r2SCAN+rVV10 run on Ag1 F7 Sr2 in #2 finished: E_f = -3.07 eV/atom
DFT (r2SCAN) run on Cu1 Ga2 N4 V1 in #7 finished: calculated smallest direct gap = 1.04 eV
DFT (r2SCAN) run on AlN in Pm-3n finished: rigidity modulus = 81 GPa, Young modulus = 210 GPa [expt.: AlN (P63mc): shear modulus 130 GPa; AlN (hexagonal, P63mc): Young's modulus 345 GPa]
PET-MAD, harmonic, on a structure that the potential relaxed and DFT didn't run on BiTiO3 in Fd-3m finished: MLIP-predicted lowest ω_opt(Γ) (< 0 if imaginary) = -143 cm^-1, MLIP highest zone-center phonon frequency without the non-analytical correction = 766 cm^-1, lowest phonon frequency at cell-doubling wavevectors from a machine-learning potential (negative if imaginary) = -114 cm^-1, frequency of the most unstable phonon mode with a machine-learned interatomic potential (negative, or 0 if all modes are stable) = -143 cm^-1, maximum phonon frequency (machine-learning potential) = 781 cm^-1
DFT (r2SCAN) run on B4 Zr5 in #71 finished: calculated E_gap = 0.00 eV
HSEsol run on Be4 Ge5 Sb6 Se1 in #216 finished: cell volume per atom = 23.4 Å3/atom
r2SCAN+U run on KMn3Fe2O8(OH)3 in P63/m finished: rigidity modulus = 64.3 GPa, Young modulus = 165 GPa
r2SCAN+rVV10 run on Bi1 Cu1 P2 Se6 in #148 finished: E_f = -0.22 eV/atom
r2SCAN+rVV10 run on Hg1 Mn4 Te4 in #139 finished: magnetization M = 0.00 μB/atom
r2SCAN+rVV10 run on Ge1 O18 Pb5 Ti6 in #99 finished: magnetization M = 0.00 μB/atom
r2SCAN+rVV10 run on In2Ge2Te5 in R-3m finished: magnetization M = 0.00 μB/atom
r2SCAN+rVV10 run on BiGeTe3 in P-31m finished: magnetization M = 0.00 μB/atom
r2SCAN+U run on Ba1 Cs2 O7 U2 in #139 finished: crystallographic density Dx = 7.13 g/cm^3, signed distance to the hull of all other phases (positive above) = -77 meV atom⁻¹
DFT (PBEsol) run on BaCoPd4 in P-6m2 finished: maximum local moment m_max = 1.92 μB, Js = 0.00 T, absolute DOS spin polarization at EF = 0.00 %, energy change from FM to the most stable non-FM ordering = -16 meV per magnetic atom
r2SCAN+rVV10 run on Zn3Sb2As4 in P21 finished: crystallographic density Dx = 5.51 g/cm^3, signed distance to the hull of all other phases (positive above) = 2 meV atom⁻¹, cohesive energy per atom = 2.70 eV/atom
r2SCAN+rVV10 run on As4 Nb3 in #8 finished: E_f = -0.72 eV/atom